Calculated properties

At the HSE06 with independent particles, at 589 nm level, As2 F6 Mg3 O6 Sb2 (Fmm2) (wavelength: 589) shows a n at 589 nm (HSE06, for ħω < direct Eg) of 1.79 and a Δn at 589 nm (HSE06 bands, for hν < direct Eg) of 0.010.